compound	case	theory	remark	result
baddeleyite-type hafnium dioxide	(Cu$_{\mathrm{i}}$ + In$_{\mathrm{Hf}}$) complex, charge +1, spin 1/2, about C1 symmetry, nucleus: Cu with 4 O at 1.90 to 1.93 Å, 1 In at 2.51 Å and 1 Hf at 2.58 Å, part of the defect and with the most spin	DD-PBE0 on HSE06 geometries	-	Voronoi atomic spin population ρ 0.635 electrons
α-cristobalite SiO$_2$(101) with a single-silanol density of 4.9 nm⁻²	reaction O-AlMeCl* + N2H4 → O-AlCl(NHNH2)* + CH4 (co-reactant's ligand exchange; following O-H* + AlMe2Cl → O-AlMeCl* + CH4; the grafted Al is bonded to one O and one OH of the surface), lateral cell size 1.63 nm²	r2SCAN+rVV10	this method missed its lab check on barriers; a lower path may exist	activation energy from the adsorbed state 1.32 eV; relative energy of the TS (separated reactants = 0) 0.01 eV; E(TS) − E(adsorbed products) 1.02 eV